Computed values

Within TASK, H_i near the interface of Si0.5Ge0.5 pseudomorphically grown on Si(001) (6.8 Å on the Si side of interface 1, coordinated by 2 Si at charge +1 and by 1 Si at charge -1) (remark: one site in one model; a metastable level in HSE06; the same calculation in HSE06 missed its lab check) is found to have an ε(+1/0) − E_VBM, Si0.5Ge0.5 of 0.25 eV and an ε(0/-1) − E_VBM, Si0.5Ge0.5 of 0.09 eV. •Si≡(Ge,O,Si) dangling bond near the interface of the HfO2/SiO2/Si0.5Ge0.5(001) stack with the Si0.5Ge0.5 strained to Si (interface 4: lower (001) face of Si0.5Ge0.5 abutting SiO2, 0.4 Å into Si0.5Ge0.5) was studied in r²SCAN (remark: one site in one model; the same calculation in HSE06 failed its lab check on Si and SiC), where its ε(0/-1) − E_VBM, Si0.5Ge0.5 equals 0.31 eV. A Si dangling bond (backed by two Si and one Ge, a model of the Pb1 centre) near the interface of SiO2 on Si0.5Ge0.5(001) coherently strained to Si (Si0.5Ge0.5 side of interface 1, d = 1.0 Å) was studied in HSE (remark: one site in one model; one charge is only metastable; this method failed its lab check on Si and SiC), where its ε(+1/0) − E_VBM, Si0.5Ge0.5 equals -0.35 eV, its thermodynamic transition level (+1/0), energy below the conduction band edge of Si0.5Ge0.5 equals 1.09 eV, its (+1/0) charge transition level above the VBM of amorphous SiO2 equals 3.64 eV and its trap level (+1/0) below EC of a-SiO2 equals 3.83 eV.